Computed values

compound	symmetry	system	theory	remark	result
gaseous SiMe(OMe)	-	name: methoxo(methyl)silicon	ωB97M-V without VV10//ωB97X-D3(BJ)	-	total dipole moment 0.67 D
diamond cubic Si	Fd-3m	Zn on Si's site next to a vacancy of Si, charge -1, spin 1/2, about Cs symmetry, nucleus: Zn with 6 Si at 2.72 to 2.78 Å, part of the defect, 2.78 Å from the atom with the most spin	DD-PBE0 on HSE06 geometries	the isotropic part lacks core polarization	isotropic part of the zinc-67 hyperfine coupling -32.9 MHz; ⁶⁷Zn anisotropic hyperfine constant b (A∥ = a + 2b) 1.93 MHz
monoclinic hafnium(IV) oxide	P21/c	Sn substituting for Hf, charge -1, spin 1/2, about C1 symmetry, nucleus: O with 2 Hf at 2.01 to 2.10 Å and 1 Sn at 2.06 Å, 2.06 Å from the atom with the most spin	HSE06 hybrid DFT	this charge is never the stable one	isotropic hyperfine parameter a for ¹⁷O -63.4 MHz; oxygen-17 anisotropic hyperfine constant b, defined by A∥ = a + 2b -9.48 MHz; nuclear quadrupole coupling constant of ¹⁷O -2.06 MHz; asymmetry parameter η 0.55; net unpaired spin inside the atomic Voronoi polyhedron 0.061 electrons; local s-channel spin population (PAW-sphere projection) 0.007 electrons
isolated Ca⁰–As⁰ atom pair	-	lowest state found, head-on (180° c.m. scattering), c.m. energies	scalar-relativistic ωB97M-V	not checked against measurements	r_min at 1000 eV 0.530 angstrom; r_min at 3000 eV 0.3621 angstrom